DFT results

Formula; Symmetry; System; Theory; Remark; Δγ per 1% of sites (dilute random solution estimate) [mJ/m²]
Pt; Fm-3m; Ru on Pt's site at the coherent twin boundary on (111); r2SCAN meta-GGA; this method missed its lab check; -1.1